With PBEsol ΔSCF on r2SCAN+rVV10 geometries, we obtain for a surface Hf atom (bonded to 5 O and F, and to Cl of the adsorbate; 3.2 Å below the adsorbate-free surface's top heavy atom) beside reacted HCl (split into Cl (on Hf) and H (on O)) on F-terminated amorphous HfO2 (6.7 F nm⁻²) (at a coverage of 0.84/nm²) (remark: its lab check passed, but had no case like this; one small patch, and a learned potential made the glass; the surface is metastable, as it has a lower form; other products may be lower; less sure for a transition metal in a compound) an E_B(Hf 4f7/2) − E_B(substrate Hf 4f7/2) of 0.46 eV. With r2SCAN ΔSCF on r2SCAN+rVV10 geometries, we obtain for a Hf atom (in a molecule with no bond to the surface; bonded to 4 O) of intact adsorbed Hf(OMe)4 on (101) surface of α-cristobalite SiO2 bearing 2.4 trimethylsiloxy and 2.4 OH groups per square nanometer (at a coverage of 0.61/nm²) (remark: not checked against measurements; one of several forms of this termination; less sure for a transition metal in a compound) a Hf 4f7/2 XPS binding-energy shift relative to the Hf with 4 O neighbours in gas-phase Hf(OMe)4 of -0.37 eV, an initial-state part of the Hf 4f7/2 shift (relative to Hf bonded to 4 O in gaseous Hf(OMe)4) of 0.36 eV and a final-state (screening) part of the Hf 4f7/2 shift (relative to Hf bonded to 4 O in gaseous Hf(OMe)4) of -0.73 eV.